Simulation summary

The complex formed by substitutional carbon and an interstitial fluorine atom in diamond cubic Si (charge 0, spin 1/2, about Cs symmetry, nucleus: Si with 4 Si at 2.33 to 2.39 Å, 2.39 Å from the atom with the most spin, mean of 2 alike) was studied in DD-PBE0 on HSE06 geometries (remark: this charge is never the stable one; probably depends on the cell's size; the isotropic part lacks core polarization), where its isotropic hyperfine constant a(²⁹Si) equals -47.6 MHz and its ²⁹Si anisotropic hyperfine parameter b (with A∥ = a + 2b) equals -2.25 MHz.

Within PBEsol on HSE06 geometries, substitutional magnesium on the silicon site in 4H-SiC (4H polytype, charge +1, spin 3/2, on the quasi-cubic site of Si, about C3v symmetry, nucleus: Si with 4 C at 1.86 to 1.90 Å, 1.86 Å from the atom with the most spin, mean of 6 alike) (remark: the isotropic part lacks core polarization) is found to have an isotropic hyperfine constant a(²⁹Si) of 4.93 MHz and a ²⁹Si anisotropic hyperfine parameter b (with A∥ = a + 2b) of -0.29 MHz.